First-principles data

With r2SCAN + Landauer transport, we obtain for the Σ33 (225) STGB ([1-10] tilt axis) in FCC Cu (remark: this method missed its lab check; may include another fault beside the boundary; may depend on the cell's size) a specific resistance of 0.0874 fΩ m² and a mean electron reflection probability of 9.01 %. With r2SCAN + Landauer transport, we obtain for the TaN (41-51) twin boundary (WC type) (remark: this method missed its lab check on pure metals' clean boundaries; a lower structure may exist; sensitive to the cell, as the crystal has few channels) a specific resistance of 136 fΩ m², a mean electron reflection probability of 82.5 % and a Landauer conductance per area of 0.006042 ×10¹⁵ S/m². Calculations on the hcp Ru(0001) / 4 atomic planes of bcc Nb(110) / hcp Ru(0001) junction (listed from the bottom up, matched at 11:9:11 surface cells, strained by up to 0.2%, each crystal's close-packed rows turned from the last one's by 5° then 5°) with r2SCAN + Landauer transport (remark: this method missed its lab check on sharp joins of pure metals; an idealized interface) yield a specific resistance of 1.33 fΩ m², a mean electron reflection probability of 69.2 % and a Landauer conductance per area of 0.5209 ×10¹⁵ S/m². With PBEsol + SOC + Landauer transport, we obtain for the (21-31) twin boundary in hcp Hf (remark: the same calculation in r2SCAN missed its lab check; may depend on the cell's size) a specific resistance of 2.92 fΩ m², a mean electron reflection probability of 59.7 % and a Landauer conductance per area of 0.2043 ×10¹⁵ S/m². With PBEsol + Landauer transport, we obtain for the C11b MoSi2(110)/TaN(111)/C11b MoSi2(110) junction with 7 atomic layers of N-terminated rock-salt TaN (listed from the bottom up, matched at 3:7:3 surface cells, strained by up to 3.3%, each crystal's close-packed rows turned from the last one's by 19° then 19°) (remark: the same calculation in r2SCAN missed its lab check on sharp joins of pure metals; an idealized interface; a layer is distorted or partly rebuilt; this functional has a lower form; sensitive to the cell, as the crystal has few channels) a specific resistance of 407 fΩ m², a mean electron reflection probability of 98.0 % and a Landauer conductance per area of 0.002408 ×10¹⁵ S/m². Calculations on the Σ59 (7-13)[11-2] symmetric tilt grain boundary in fcc Au with r2SCAN + Landauer transport (remark: this method missed its lab check; a lower structure may exist) yield a specific resistance of 0.238 fΩ m², a mean electron reflection probability of 17.5 % and a Landauer conductance per area of 0.7336 ×10¹⁵ S/m².